{"compound": "amorphous In-Ga oxide (In:Ga = 2:1)", "system": "In atom (bonded to 5 O; 2.92 Å from the defect) at interstitial H (charge -1; as a hydroxyl; nearest metals Ga at 2.4 Å, In at 2.6 Å, In at 2.6 Å, Ga at 2.8 Å and In at 2.9 Å)", "method": "DFT (r2SCAN)", "remark": "such values missed their lab check, which had only other elements; a learned potential made the glass; metals trap two of the electrons, and in HSE06 such forms are almost never as stable as charge +1", "¹¹⁵In NMR quadrupolar coupling parameter C_Q [MHz]": 147, "EFG tensor asymmetry": 0.38}
{"compound": "amorphous oxide with a metal composition of In:Ga:Zn = 4:1:1", "system": "In atom (neighbours O at 2.03, 2.06, 2.11, 2.18 and 2.28 Å; nearest metal Ga at 3.30 Å; 2.76 Å from the defect) at interstitial H (charge +1; as a hydroxyl; nearest metals In at 2.7 Å, Ga at 2.7 Å, In at 2.7 Å, In at 2.8 Å and In at 2.9 Å)", "method": "LAK on r²SCAN geometries", "remark": "such values missed their lab check, which had only other elements; a learned potential made the glass", "¹¹⁵In NMR quadrupolar coupling parameter C_Q [MHz]": 206, "EFG tensor asymmetry": 0.68}